First-principles data

When the reaction Hf(cyclo[CCHCHCHCH])(Cp)* → Hf(Cp)* + cyclo[CCHCHCHCH]* on Hf/N-terminated HfN(100) is calculated with rev-vdW-DF2 (remark: DFT didn't follow the whole path), the Hf-C separation at the saddle point for the dissociating bond is 4.22 Å, the rigid-slab imaginary frequency at the first-order saddle point, given as a positive number is 51 cm-1, the net Bader charge of the adsorbate at the transition state is -1.01 e and the ZPE correction to Ea,fwd is -0.02 eV.